When Ac1 O6 Ra2 Ta1 (P1, #1) is calculated with r²SCANh, the calculated E_g (direct) is 5.01 eV, the crystallographic density D_x is 8.99 g/cc and the decomposition energy ΔE_d (compound minus competing phases) is 101 meV/atom.
We ran r2SCAN meta-GGA on Au12 Na5 (I-4m2, #119) and found that its magnetic moment per atom is 0.00 μB per atom.
We ran r2SCAN meta-GGA on Fe4 La1 Y1 (F-43m, #216) and found that its largest atom-resolved magnetic moment is 2.63 μ_B, its μ_0M is 0.91 T, its magnitude of the spin polarization at the Fermi level is 78 % and its energy by which FM order is favored over the best competing order is 58 meV per magnetic atom.
We ran r²SCAN+U on F6 K2 Mn3 (C2/m, #12) and found that its heat of formation is -2.37 eV/atom.
When Ga1 Re1 Si1 (P4/nmm, #129) is calculated with DFT (PBE), the crystallographic density D_x is 11.28 g/cc, the decomposition energy ΔE_d (compound minus competing phases) is -32 meV/atom and the crystal binding energy relative to isolated atoms is 5.30 eV/atom.
We ran r2SCAN meta-GGA on Ca1 Li2 (Fddd, #70) and found that its magnetic moment per atom is 0.00 μB per atom.
We ran r²SCAN+D4 on POIBr2 (Pnma) and found that its magnetic moment per atom is 0.00 μB per atom.
When yttrium hafnate (Cc, #9) is calculated with r2SCAN meta-GGA, the average volume per atom is 13.0 Å^3/atom.